Simulation summary

NaPb2GaI6 in #146 by r2SCAN+rVV10 -> shortest Na–I distance 3.14 Å, shortest Ga–I distance 3.20 Å, shortest Pb–I distance 3.20 Å
WMo3Te4Se4 in #156 by r2SCAN+rVV10 -> shortest Mo–Se distance 2.55 Å, shortest W–Se distance 2.56 Å, shortest Mo–Te distance 2.70 Å
Co3Rh2 in C2/m by DFT (r2SCAN) -> shortest Co–Rh distance 2.54 Å
Ti6Ga3Al in P21/m by DFT (r2SCAN) -> shortest Ti–Ga distance 2.63 Å, shortest Ti–Ti bond length 2.67 Å, shortest Ti–Al distance 2.68 Å
Ba2Pt3In5 in #72 by DFT (r2SCAN) -> shortest Pt–In distance 2.69 Å, shortest Ba–Pt distance 3.51 Å
Ba8Pt2Ag3 in #12 by DFT (r2SCAN) -> shortest Ba–Pt distance 3.10 Å, shortest Ba–Ag distance 3.32 Å
K4Mg2PbSn in #38 by DFT (r2SCAN) -> shortest Mg–Sn distance 2.79 Å, shortest Mg–Pb distance 2.83 Å, shortest K–K bond length 3.77 Å, shortest K–Sn distance 3.79 Å
CoNi4Cu in #123 by DFT (r2SCAN) -> shortest Ni–Ni bond length 2.45 Å, shortest Co–Co bond length 2.46 Å, shortest Cu–Cu bond length 2.46 Å
Fe6Co2N in #139 by DFT (r2SCAN) -> shortest Fe–N distance 1.82 Å, shortest Fe–Co distance 2.54 Å
GaC3NH12 in R3m by r2SCAN+rVV10 -> shortest H–C distance 1.09 Å, shortest N–C distance 1.47 Å, shortest H–Ga distance 1.56 Å
LiBaAcO3 in #63 by DFT (r2SCAN) -> shortest Li–O distance 1.89 Å, shortest Ac–O distance 2.51 Å, shortest Ba–O distance 2.81 Å
Ta3Fe in #11 by DFT (r2SCAN) -> shortest Ta–Fe distance 2.44 Å